Computed values

formula, space group, case, method, remark, result
YAu2Al2(100) surface, I4/mmm, 10.2 Å slab, HSE06, doubtful, "near-Fermi-level density of states (DOS, window half-width ≈ 0.2 eV) 0.496 states/eV per atom"
Ir3Ni, P-6m2, -, BLYP, -, "near-Fermi-level density of states (DOS, window half-width ≈ 0.2 eV) 1.400 states/eV per atom; mean Fermi speed 3.418 10⁵ m/s"
SrAuZn2Sn(100) surface, I4mm, 8.9 Å slab, r²SCAN+SOC, doubtful, "near-Fermi-level density of states (DOS, window half-width ≈ 0.2 eV) 0.333 states/eV per atom"
SrIr2Si2, P4/nmm, -, BLYP, -, "near-Fermi-level density of states (DOS, window half-width ≈ 0.2 eV) 0.443 states/eV per atom"
NiAl2, -, "slab model of the (100) surface, thickness ≈ 8 Å, indexed as {100} in the underlying tetragonal cell, Ga substituted for the outermost Al", PBEsol, doubtful, "near-Fermi-level density of states (DOS, window half-width ≈ 0.2 eV) 0.364 states/eV per atom"
ZrIr2(001) surface, I41/amd, 18.5 Å slab, HSE06, -, "near-Fermi-level density of states (DOS, window half-width ≈ 0.2 eV) 0.536 states/eV per atom"
Sc2PtSn, -, "slab model of the (110) surface, film thickness ~9 Å, plane indexed on the ordered lattice, Hf replacing the outermost Sc atoms", r2SCAN, -, "near-Fermi-level density of states (DOS, window half-width ≈ 0.2 eV) 0.878 states/eV per atom"
Zr4NbPd3, -, "slab model of the (110) surface, about 7 Å thick, with silver in place of the outermost palladium", r2SCAN, -, "near-Fermi-level density of states (DOS, window half-width ≈ 0.2 eV) 1.292 states/eV per atom"